First-principles data

Task: estimate the PBEsol ΔSCF on r2SCAN+rVV10 geometries result for a surface Mo atom (bonded to 10 Mo, and to C of the adsorbate; level with the adsorbate-free surface's top heavy atom) beside intact adsorbed imidazole on Mo(110) (clean surface) (0.89 nm⁻² coverage) (remark: its lab check passed, but had no case like this).
Answer: Mo 3d5/2 binding energy (referenced to the Fermi level, calibrated to one measured line) 227.65 eV and XPS chemical shift of Mo 3d5/2 from the substrate component -0.25 eV